At the OFR2 level, In<sub>4</sub>AuNi (space group P4/mmm) shows an E<sub>f</sub> of -0.25 eV per atom.